Simulation summary

Calculations on a two-atom system of uncharged As and Os in free space (lowest state found, referenced to the free atoms) with scalar-relativistic PBE0 (remark: not checked against measurements; lacks spin-orbit coupling, which matters here) yield an interaction energy at a separation of 1.6 Å of 7.522 eV, an interaction energy at a separation of 1.8 Å of -0.413 eV and an interaction energy at a separation of 2 Å of -2.880 eV.
With scalar-relativistic ωB97M-V, we obtain for a two-atom system of uncharged Be and Hf in free space (lowest state found, referenced to the free atoms) (remark: not checked against measurements; lacks spin-orbit coupling, which matters here) an interaction energy at a separation of 2.2 Å of -0.212 eV.
With scalar-relativistic MP2, we obtain for a two-atom system of uncharged Ni and La in free space (lowest state found, referenced to the free atoms) (remark: not checked against measurements) an interaction energy at a separation of 0.45 Å of 3119.4 eV, an interaction energy at a separation of 0.5 Å of 2223.1 eV, an interaction energy at a separation of 0.6 Å of 1216.5 eV, an interaction energy at a separation of 0.7 Å of 705.5 eV, an interaction energy at a separation of 0.8 Å of 413.1 eV and an interaction energy at a separation of 0.9 Å of 240.3 eV.
Calculations on a two-atom system of uncharged K and Nb in free space (lowest state found, referenced to the free atoms) with scalar-relativistic LDA (remark: not checked against measurements) yield an interaction energy at a separation of 0.25 Å of 8347.3 eV, an interaction energy at a separation of 0.3 Å of 5504.7 eV, an interaction energy at a separation of 0.35 Å of 3835.1 eV, an interaction energy at a separation of 0.4 Å of 2662.4 eV, an interaction energy at a separation of 0.45 Å of 1895.7 eV and an interaction energy at a separation of 0.5 Å of 1394.6 eV.
Calculations on a two-atom system of uncharged Mn and Zn in free space (lowest state found, referenced to the free atoms) with scalar-relativistic MP2 (remark: not checked against measurements) yield an interaction energy at a separation of 2.4 Å of 0.536 eV, an interaction energy at a separation of 2.6 Å of 0.222 eV and an interaction energy at a separation of 2.8 Å of 0.071 eV.
Calculations on an isolated pair of neutral Ca and Mo atoms (lowest electronic state found, relative to the separate atoms) with scalar-relativistic LDA (remark: not checked against measurements) yield an interaction energy at a separation of 2 Å of 0.156 eV, an interaction energy at a separation of 2.2 Å of -0.490 eV, an interaction energy at a separation of 2.4 Å of -0.769 eV, an interaction energy at a separation of 2.6 Å of -0.781 eV and an interaction energy at a separation of 2.8 Å of -1.030 eV.
Calculations on an isolated pair of neutral Rh and I atoms (lowest electronic state found, relative to the separate atoms) with scalar-relativistic CCSD(T) (remark: not checked against measurements) yield an interaction energy at a separation of 1 Å of 270.6 eV, an interaction energy at a separation of 1.1 Å of 174.4 eV, an interaction energy at a separation of 1.2 Å of 111.8 eV, an interaction energy at a separation of 1.3 Å of 71.78 eV, an interaction energy at a separation of 1.4 Å of 45.05 eV and an interaction energy at a separation of 1.5 Å of 27.84 eV.
With scalar-relativistic MP2, we obtain for an isolated pair of neutral Fe and W atoms (lowest electronic state found, relative to the separate atoms) (remark: not checked against measurements; lacks spin-orbit coupling, which matters here) an interaction energy at a separation of 1 Å of 118.8 eV, an interaction energy at a separation of 1.6 Å of -3.535 eV and an interaction energy at a separation of 2 Å of -0.175 eV.
Calculations on a two-atom system of uncharged Ti and Sb in free space (lowest state found, referenced to the free atoms) with scalar-relativistic LDA (remark: not checked against measurements) yield an interaction energy at a separation of 2 Å of -1.524 eV, an interaction energy at a separation of 2.2 Å of -3.152 eV and an interaction energy at a separation of 2.4 Å of -3.466 eV.
Calculations on an isolated pair of neutral Ga and Cs atoms (lowest electronic state found, relative to the separate atoms) with scalar-relativistic PBE0 (remark: not checked against measurements) yield an interaction energy at a separation of 1.3 Å of 58.88 eV, an interaction energy at a separation of 1.4 Å of 41.04 eV, an interaction energy at a separation of 1.5 Å of 28.75 eV, an interaction energy at a separation of 1.6 Å of 20.21 eV, an interaction energy at a separation of 1.8 Å of 10.05 eV and an interaction energy at a separation of 2 Å of 4.924 eV.
With scalar-relativistic r2SCAN, we obtain for an isolated pair of neutral Si and I atoms (lowest electronic state found, relative to the separate atoms) (remark: not checked against measurements) an interaction energy at a separation of 0.6 Å of 825.1 eV, an interaction energy at a separation of 0.7 Å of 503.1 eV, an interaction energy at a separation of 0.8 Å of 310.8 eV, an interaction energy at a separation of 0.9 Å of 199.4 eV, an interaction energy at a separation of 1 Å of 133.0 eV and an interaction energy at a separation of 1.1 Å of 91.24 eV.
Calculations on an isolated pair of neutral Nb and Tl atoms (lowest electronic state found, relative to the separate atoms) with scalar-relativistic MP2 (remark: not checked against measurements; lacks spin-orbit coupling, which matters here) yield an interaction energy at a separation of 1.8 Å of 10.73 eV, an interaction energy at a separation of 2 Å of 3.697 eV, an interaction energy at a separation of 2.2 Å of 0.332 eV, an interaction energy at a separation of 2.4 Å of -1.106 eV and an interaction energy at a separation of 2.6 Å of -1.589 eV.